We ran r2SCAN on a HfMo2/6H-SiC (0001) Schottky junction and found that its interfacial energy is 0.58 J/m^2.